Computed values

PBEsol on r2SCAN+rVV10 geometries run on isolated slab with 6 metal-atom layers built from bulk P21/c Hf0.5Zr0.5O2 in the (-111) orientation, Hf and Zr in alternate planes, with 2 H2O taken up on each face, doped with 1 Ge for Hf per 44 Å² cell, dopants in the second cation layer at the face with the higher vacuum level before doping (remark: not checked against measurements) finished: solution energy (rutile GeO2 consumed, monoclinic HfO2 formed) = 0.883 eV per Ge
LDA on r2SCAN+rVV10 geometries run on free-standing ZrO2 slab (parent phase: polar orthorhombic Pca21, orientation: (010), cation layers: 6), polar axis c, 2×1 cell, bare, 1 Ge for Zr per 54 Å² cell, dopants in the middle layers (remark: not checked against measurements) finished: solution energy (rutile GeO2 consumed, monoclinic ZrO2 formed) = 0.404 eV per Ge, size of the change in the vacuum-level discontinuity caused by doping = 0.18 eV